triclinic NiBiY$_2$O$_6$ in P1, #1 by r2SCAN+U+rVV10 => V/N 13.5 Å³ per atom
orthorhombic AlFe$_4$La$_2$Si$_3$ in Amm2, #38, no spin by r²SCAN => density 6.10 g/cm3, energy of cohesion 4.69 eV/atom, electronic DOS g(E$_F$) 0.638 per eV per atom
monoclinic Pt$_4$Ge$_5$ in P2$_1$/m, #11 by r²SCAN => density 12.13 g/cm3, energy relative to competing phases 91 meV atom⁻¹, energy of cohesion 5.02 eV/atom, electronic DOS g(E$_F$) 0.31 per eV per atom
Ir2O3 in Pm by r²SCAN => density 12.94 g/cm3, energy relative to competing phases 64 meV atom⁻¹, energy of cohesion 5.34 eV/atom, electronic DOS g(E$_F$) 0.55 per eV per atom